Simulation summary

Q: What does PET-OMat-S (machine-learned potential) give for V11Fe (Immm, orthorhombic)?
A: The E_form is -0.06 eV atom⁻¹.

Q: What does PET-OMat-S (machine-learned potential) give for TiCo8 (I4/mmm)?
A: The E_form is -0.08 eV atom⁻¹.

Q: What does MS2 give for TiNi5As (P4/mmm, tetragonal) (remark: doubtful: it includes the strain energy of another functional's geometry)?
A: The E_form is -0.33 eV atom⁻¹.

Task: estimate the PET-OMat-S (machine-learned potential) result for Y2Co4In3 (P-3m1, trigonal).
Answer: E_form -0.10 eV atom⁻¹

Task: estimate the LAK result for SnSbO4 (I-4m2, tetragonal) (remark: doubtful: it includes the strain energy of another functional's geometry).
Answer: E_form -1.61 eV atom⁻¹

Task: estimate the r²SCAN+D3(BJ) result for Ga6S2Se2Te5 (C2/m, monoclinic).
Answer: E_form -0.41 eV atom⁻¹

Q: What does PET-OMat-S (machine-learned potential) give for ordered Rb0.75K0.25Na0.5Li0.5Te (Fmm2, orthorhombic)?
A: The E_form is -1.03 eV atom⁻¹.

Q: What does PBEsol+D3(BJ) give for Ba2ZnO2Cl2 (C2/m, monoclinic) (remark: doubtful: it includes the strain energy of another functional's geometry)?
A: The E_form is -2.52 eV atom⁻¹.